RhNiAgTi₃ [Amm2] by r2SCAN -> density of states within about 0.2 eV of the Fermi level 1.232 states/eV per atom
Cu₂Bi₂O₇ [C2/m] by SevenNet-0 (machine-learned potential) (remark: doubtful: it relaxed to a cell whose proportions differ from the given one's by over 8%; without LO-TO splitting) -> highest zone-center phonon 630 cm-1
LiAlSiS₄ [I4̄] by DD-RSH-CAM -> calculated band gap 5.3 eV
Cs₂AuBi [Cmcm], +3% biaxial strain parallel to (100), zero out-of-plane strain by HSE06 -> mean distance to the nearest neighbour 3.279 Å, shortest distance from Bi to its first shell of neighbours 2.760 Å, longest distance from Bi to its first shell of neighbours 2.760 Å